Calculated properties

MgHfTiO5 [Cmc21] by hybrid DFT (HSE06) (remark: doubtful: it includes the strain energy of another functional's geometry) → energy of mixing ΔE_mix (reference states: MgTi2O5 and MgHf2O5, both in space group Cmcm) 11.95 meV atom⁻¹